crystal	symmetry	theory	result
HgTi3B2F2	P3m1	r2SCAN+rVV10	enthalpy of formation -1.6 eV/atom
PaOs2B2	Fddd	DFT (PBEsol)	calculated band gap 0.0 eV
HfSn2OF6	P-1	r2SCAN+rVV10	density 5.43 g/cm³; E_hull (compound itself excluded from the hull) 55 meV atom⁻¹; cohesive energy 5.21 eV/atom
Co3CrO5(OH)3	Pm	r2SCAN meta-GGA	bulk modulus 220 GPa